Computed values

When Ti3AlC2 [P63/mmc] is calculated with r2SCAN+rVV10, the work of adhesion to the MgO(001) surface from r2SCAN with the rVV10 van der Waals correction is 0.95 J m-2. We ran r2SCAN+rVV10 on Hf2TiN2 (hafnium titanium nitride) [#71] (partner: MgO(001)) and found that its work of adhesion to the MgO(001) surface from r2SCAN with the rVV10 van der Waals correction is 2.20 J m-2. When LaPtGe2 [Cmcm] is calculated with r2SCAN+rVV10, the work of adhesion to the MgO(001) surface from r2SCAN with the rVV10 van der Waals correction is 0.79 J m-2. When the Ta-Nb compound Ta3Nb [#123] (partner: MgO(001), face: (0 0 1)) is calculated with r2SCAN+rVV10, the work of adhesion to the MgO(001) surface from r2SCAN with the rVV10 van der Waals correction is 0.86 J m-2 and the r2SCAN+rVV10 wetting ratio with MgO(001) is 0.15. When La3CuGe3 [Imm2] is calculated with r2SCAN+rVV10, the work of adhesion to the MgO(001) surface from r2SCAN with the rVV10 van der Waals correction is 0.59 J m-2 and the r2SCAN+rVV10 wetting ratio with MgO(001) is 0.38. When CsCl-type thorium monotelluride (partner: MgO(001)) is calculated with r2SCAN+rVV10, the work of adhesion to the MgO(001) surface from r2SCAN with the rVV10 van der Waals correction is 0.63 J m-2. We ran r2SCAN+rVV10 on HfTaSe4 (hafnium tantalum selenide) [#156] (partner: MgO(001)) and found that its work of adhesion to the MgO(001) surface from r2SCAN with the rVV10 van der Waals correction is 0.43 J m-2. When YRh2Si2 [I4/mmm] (partner: MgO(001)) is calculated with r2SCAN+rVV10, the work of adhesion to the MgO(001) surface from r2SCAN with the rVV10 van der Waals correction is 1.18 J m-2.